Simulation summary

rev-vdW-DF2 predicts that an ordered monolayer of the sulfonic acid C6H6O3S (R-SO3H → RSO3* + H*, R = phenyl, H* on a surface anion) on β-Ga2O3, clean (010) surface (2.91 molecules per nm², 2 per cell) (remark: not checked against measurements; the uncoated surface has a lower, rebuilt form) has a monolayer formation energy per molecule from the uncoated substrate and the vapor (negative values favorable) of -3.08 eV and a ΔE_rxn per unit area (vs uncoated surface + gas, negative if exothermic) of -9.0 eV/nm².